{"formula": "HgZnSeS", "sg": "R3m, no. 160", "xc": "r²SCAN", "lattice thermal conductivity in its best direction at 300 K by the Boltzmann equation in r2SCAN [W/(m K)]": 2.43}
{"formula": "Na₂BaO₂", "sg": "P3̄m1, no. 164", "xc": "r2SCAN+rVV10", "density [g/cm³]": 4.30, "cohesive energy [eV/atom]": 3.99}
{"formula": "InGe₂SbTe₅", "sg": "P3m1, no. 156", "xc": "r2SCAN+rVV10, from the Fermi surface", "mean plasma frequency [eV]": 1.59}
{"formula": "PtSeS", "sg": "P3m1", "xc": "Boltzmann equation in r2SCAN+rVV10", "share of the lattice thermal conductivity that is tunnelling between modes at 300 K by the Boltzmann equation in r2SCAN [%]": 0.00, "ratio of the best direction's lattice thermal conductivity to the worst's at 300 K by the Boltzmann equation in r2SCAN": 20.40, "lattice thermal conductivity in its worst direction at 300 K by the Boltzmann equation in r2SCAN [W/(m K)]": 4.02, "mean width of the phonons, as a share of their frequency, at 300 K by the Boltzmann equation in r2SCAN [%]": 0.30, "mean lattice thermal conductivity in r2SCAN with dispersion forces at 300 K [W/(m K)]": 55.9}
{"formula": "Ni₇PtSi₈(201̄) surface", "sg": "P1̄, no. 2", "case": "spin-paired calculation", "xc": "r²SCAN", "surface energy [J/m²]": 1.86}
{"formula": "CdSiN₂", "sg": "I4̄2d, no. 122", "xc": "r²SCAN", "remark": "without LO-TO splitting", "highest zone-center phonon [cm⁻¹]": 921}
{"formula": "K₂Ti₄O₉", "sg": "C2/m, no. 12", "xc": "BSE on r2SCAN", "linear dichroism of the O K edge [Mb]": 3.34, "depth of the O K edge's first peak under the conduction band by the Bethe-Salpeter equation [eV]": 1.0}
{"formula": "BaGa2Te2Se2", "sg": "Cccm", "xc": "HSE06", "theoretical least direct gap [eV]": 1.95, "density [g/cm³]": 4.95, "energy above competing phases [meV/atom]": 14}